| Crystal | System | Functional | Remark | Result |
|---|---|---|---|---|
| Si–H bond cleavage in the silicon cluster model Si(SiH3)3-H by OH⁻ in aqueous solution | associative pathway, 2 additional explicit waters, etchant concentration 1 mol/L | LC-ωPBE-D3(BJ)/SMD//B3LYP-D4 | this method missed its lab check | Gibbs free energy of association of the separated reactants into the reactant complex at 25 °C 31.1 kJ/mol; Gibbs free energy of the first transition state (Si-O bond formation) relative to the separated reactants at 25 °C 45.9 kJ/mol; ΔG(INT1, adduct) at 25 °C relative to separated reactants 31.6 kJ/mol; ΔG(isolated reactants → transition state 2) for cleavage of the Si–H bond at 25 °C 71.7 kJ/mol; G_rel of intermediate 2 after bond scission and attachment of a new group to the center (25 °C, reference: separated reactants) 56.9 kJ/mol; free energy of the product complex with respect to the isolated reactants at 25 °C -44.3 kJ/mol |
| Hf-O bond breaking by H3PO4(aq) in HfO2 modeled as a Hf(OH)3-OHf(OH)3 cluster | 1 more explicit water molecule(s), etchant 1 M, mechanism in which the metal first takes up the new group | LC-ωPBE-D3(BJ)/SMD//B3LYP-D4 | this method missed its lab check; includes the metal's uptake of water; the metal may hold too few waters; forms with a further bridge, which can be much lower, were left out | Gibbs free energy of association of the separated reactants into the reactant complex at 25 °C -52.1 kJ/mol; Gibbs free energy of the first intermediate (bond intact, new non-water ligand on the metal) relative to the separated reactants at 25 °C -105.2 kJ/mol; ΔG of TS2 vs. separated reactants (H transfer, 25 °C) -88.8 kJ/mol; ΔG of the second intermediate vs. separated reactants (bond intact, new ligand other than H2O on the metal, 25 °C) -105.3 kJ/mol; free energy of the Hf–O bond-forming transition state TS3 relative to the isolated reactants at 25 °C -88.9 kJ/mol; third-intermediate free energy relative to infinitely separated reactants (non-water ligand added to the metal, bond still intact, T = 25 °C) -114.5 kJ/mol |